## Cu2HgSnSe4 (I-4), -1% biaxial strain in the (001) plane
PBE results
elastic strain energy: 0.991 meV/atom
average in-plane normal stress (+ tensile, − compressive): -0.579 GPa

## Mg3Cd3S5Te (P3m1), +2.25% shear deformation between [0001] and [1-100]
MACE-MPA-0+D3(BJ) (machine-learned potential) results
elastic strain energy: 0.333 meV/atom
τ_shear: 0.157 GPa